Computed values

Compound, Space group, System, Method, Remark, Result
Mo3WO12, "P1, #1", under biaxial strain of -1.5% in the (001) plane, PET-OMAD-S (machine-learned potential), -, strain-induced change in total energy 1.334 meV/atom; half-trace of the in-plane stress tensor (compression negative) -1.114 GPa
CrCuTe4, "P2/m, #10", under biaxial strain of -1.5% in the (100) plane, MACE-MPA-0 (machine-learned potential), -, strain-induced change in total energy 2.315 meV/atom; half-trace of the in-plane stress tensor (compression negative) -0.923 GPa
PoGa2S4, "I4/m, #87", under biaxial strain of +3.6% in the (001) plane, DFT-PBEsol, -, strain-induced change in total energy 6.090 meV/atom; half-trace of the in-plane stress tensor (compression negative) 1.037 GPa
Ca2AuO2Br, "R-3m, #166", under biaxial strain of -4.5% in the (0001) plane, DFT-PBEsol, -, strain-induced change in total energy 32.71 meV/atom; half-trace of the in-plane stress tensor (compression negative) -6.275 GPa
Mg3BN3, "P4/mmm, #123", under biaxial strain of -2% in the (001) plane, PET-OMat-S (machine-learned potential), -, strain-induced change in total energy 7.050 meV/atom; half-trace of the in-plane stress tensor (compression negative) -5.456 GPa
wurtzite BeO, "P63mc, #186", "+2% uniaxial deformation along [11-20], cell otherwise fixed", MACE-MPA-0 (machine-learned potential), -, strain-induced change in total energy 3.176 meV/atom; tension-positive uniaxial stress 7.037 GPa
chalcopyrite AgInS2, "I-42d, #122", "+2% uniaxial deformation along [100], cell otherwise fixed", SevenNet-0 (machine-learned potential), -, strain-induced change in total energy 1.860 meV/atom; tension-positive uniaxial stress 1.156 GPa
CsAlSeS, "Ama2, #40", "+1% uniaxial deformation along [001], cell otherwise fixed", DFT-r2SCAN, -, strain-induced change in total energy 0.175 meV/atom; tension-positive uniaxial stress 0.153 GPa
Al4P2AsSb, "Amm2, #38", under biaxial strain of +0.75% in the (001) plane, PET-OMat-S+D3(BJ) (machine-learned potential), -, strain-induced change in total energy 0.827 meV/atom; half-trace of the in-plane stress tensor (compression negative) 0.775 GPa
brookite TiO2, "Pbca, #61", under +4.5% shear between [100] and [001], CHGNet 0.3.0 (machine-learned potential), -, strain-induced change in total energy 4.532 meV/atom; shear stress τ 2.997 GPa
CsPbBr3, "Cmcm, #63", under biaxial strain of +1.2% in the (010) plane, DFT-r2SCAN, -, strain-induced change in total energy 0.731 meV/atom; half-trace of the in-plane stress tensor (compression negative) 0.254 GPa
Al4CO4, "Cmc21, #36", under biaxial strain of -0.5% in the (001) plane, PET-OMAD-S+D3(BJ) (machine-learned potential), -, strain-induced change in total energy 0.437 meV/atom; half-trace of the in-plane stress tensor (compression negative) -1.120 GPa
Au2BrI, P-421m, -1% uniaxial strain along [110], rVV10, -, strain-induced change in total energy 0.188 meV/atom; tension-positive uniaxial stress -0.203 GPa
CuAgGeS2Te, "Cm, #8", "under biaxial strain of +3% in the (010) plane, other dimensions fixed", DFT-r2SCAN, doubtful: two programs disagree under PBEsol, strain-induced change in total energy 16.97 meV/atom
In7N2P4As, "R3m, #160", "-2.25% uniaxial deformation along [11-20], cell otherwise fixed", r²SCAN+D4, -, strain-induced change in total energy 4.586 meV/atom; tension-positive uniaxial stress -2.953 GPa
SnSi5, "P3m1, #156", under biaxial strain of +1.5% in the (0001) plane, mBEEF, -, strain-induced change in total energy 6.672 meV/atom; half-trace of the in-plane stress tensor (compression negative) 2.892 GPa
FeSeS, Pmn21, +2.25% shear strain between [010] and [001], DFT-PBEsol, -, strain-induced change in total energy 3.273 meV/atom; shear stress τ 3.241 GPa
Al2In2PAsSb2, "Cm, #8", "-1.5% uniaxial deformation along [100], cell otherwise fixed", DFT-r2SCAN, -, strain-induced change in total energy 2.312 meV/atom; tension-positive uniaxial stress -1.780 GPa
Pb2SnSSe2, "P-3m1, #164", under biaxial strain of +2% in the (10-10) plane, DFT-PBEsol, -, strain-induced change in total energy 5.673 meV/atom; half-trace of the in-plane stress tensor (compression negative) 1.670 GPa
BeZnSe2, "R3m, #160", "ε_[0001] = +3%, uniaxial", DFT-PBEsol, -, strain-induced change in total energy 6.498 meV/atom; tension-positive uniaxial stress 3.738 GPa
NaAg4Cl5, "I4/mmm, #139", "ε_[001] = +1.5%, uniaxial", GFN1-xTB (tight binding), -, strain-induced change in total energy 1.075 meV/atom; tension-positive uniaxial stress 1.069 GPa
Bi2OS2, "Ibam, #72", under +4.5% shear between [100] and [001], r²SCAN+D3(BJ), -, strain-induced change in total energy 2.398 meV/atom; shear stress τ 0.988 GPa
HgZn7S6Te2, "P3m1, #156", under biaxial strain of +2% in the (0001) plane, DFT-r2SCAN, -, strain-induced change in total energy 6.902 meV/atom; half-trace of the in-plane stress tensor (compression negative) 2.384 GPa
RbMgCl3, Pm-3m, -0.5% biaxial strain in the (110) plane, r²SCAN+D4, -, strain-induced change in total energy 0.293 meV/atom; half-trace of the in-plane stress tensor (compression negative) -0.381 GPa